cuprous sulfate (Fddd) by r2SCAN with spin–orbit coupling → valence-band spin-splitting energy 0.00 meV, spin-splitting coefficient α$_{VB}$ 0.00 eV Å, conduction-band spin splitting 0.00 meV, spin-splitting parameter α of the conduction band 0.00 eV Å